Simulation summary

formula	symmetry	functional	fast impact-ionisation onset E_onset (electrons, G0W0) [eV]	electron lifetime τ(Ec + 15 eV) from G_0W_0 [fs]	calculated G0W0 band gap used for the impact ionization rates [eV]
Ga4Al2O9	P-3c1	G0W0 from r²SCAN	14.3	7.08	6.43